DFT results

Crystal & System & Functional & Remark & Ionization potential [eV] \\
\hline
GeSb2Se4 & 2D sheet & DFT-LDA & doubtful & 4.92 \\
cadmium oxide & 2D sheet & hybrid DFT (HSE06) & - & 4.86 \\
HfPtS4 & 2D sheet, +0.5% in-plane biaxial strain & rSCAN & - & 6.55 \\
molybdenum disulfide & 2D sheet & HSE06@PBE & - & 6.07 \\
gallium selenide & 2D sheet, -1.2% in-plane biaxial strain & DFT (PBE) & - & 5.88 \\
antimony selenide & 2D sheet, +2% in-plane biaxial strain & MS2 & - & 5.38 \\
Bi2OS2 & 2D sheet & PBE+D3(BJ) & - & 5.17 \\
GeSSe & 2D sheet & hybrid DFT (HSE06) & doubtful & 6.19 \\
BiSbTe3 & sheet & PBE+D3 & - & 5.25 \\
ZrHfS2Se2 & 2D sheet, in the ZrPtS2Se2 lattice & DFT (PBE) & - & 5.66 \\
In2ScSbSe2Te4 & 2D sheet & DFT (PBE) & doubtful & 5.48 \\
ordered ZnS0.5Se0.5 & 2D sheet & hybrid DFT (HSE06) & doubtful & 5.25 \\
In6TeS2Se3 & sheet, +2.4% biaxial strain in its plane & DFT-LDA & - & 5.93 \\
BiSbSeTe2 & 2D sheet & DFT (PBE) & doubtful & 5.23 \\
ordered In0.5Ga0.5Se & 2D sheet & MS2 & doubtful & 6.25 \\
ordered InSe0.5S0.5 & 2D sheet & DFT (PBEsol) & doubtful & 6.19 \\